Simulation summary

[r²SCAN] ZnGa6Al12 in R-3: resistivity × MFP, worst axis = 11.7 ×10⁻¹⁶ Ω m²